[TASK] C_O with added H near the a-HfO2/a-In3GaZn2O8 interface, a-In3GaZn2O8 side of interface 1, d = 2.5 Å (remark: one site in one model; a metastable level in HSE06; includes a wider rearrangement of the stack; the same calculation in HSE06 missed its lab check): (+1/0) charge transition level above the VBM of amorphous In3GaZn2O8 = 1.04 eV
[TASK] N_O with added H near the a-Al2O3/a-In3GaZn2O8 interface, a-In3GaZn2O8 side of interface 1, d = 2.4 Å (remark: one site in one model; a metastable level in HSE06; the glass itself may hold the carrier; the passivant doesn't stay bonded at the defect; includes a wider rearrangement of the stack; its depth differs with its charge; the same calculation in HSE06 missed its lab check): (+5/+4) charge transition level above the VBM of amorphous In3GaZn2O8 = 0.72 eV, (+4/+3) charge transition level above the VBM of amorphous In3GaZn2O8 = 0.74 eV